DFT results

compound; symmetry; system; method; result
Ba2ZnO3; C2/c; Cr on Zn's site, in the growth that favours it most; r²SCAN with HSE06 band edges; defect formation energy of the -2 charge state for E_F at the valence band edge 9.24 eV
Cu2MgSnTe4; I-4; magnesium antisite on the copper site, growth environment most conducive to this defect, lattice site 2c (0, 0.5, 0.25); r²SCAN+rVV10 with HSE06 band edges; "defect formation energy of the +1 charge state for E_F at the valence band edge 0.03 eV; defect formation energy of the 0 charge state for E_F at the valence band edge 0.72 eV"